Computed values

Formula; Case; Theory; Remark; Energy barrier for hopping into an adjacent Ru vacancy [eV]; Ea(vacancy hop) − Ea(Ru self-hop), from barrier difference minus vacancy binding [eV]
substitutional Pd on the Ru site in amorphous Ru37Ta37N26; averaged over the different sites; DFT (r2SCAN); "not checked against measurements; a learned potential made the glass; some hops end in hardly any well; only 2 sites gave a value; sites were chosen for an easy hop of the host's atom"; 0.79; -0.73